formula; case; theory; remark; wall energy [mJ/m²]; barrier for the whole wall to move one step [mJ/m²]
the 180° domain wall on (31-40) in wurtzite AlP; an IDB* with a kink every 3½ cells, whose step moves those kinks, at +3% biaxial strain across the polar axis; LDA on r²SCAN+rVV10 geometries; not checked against measurements; 184.5; 96.6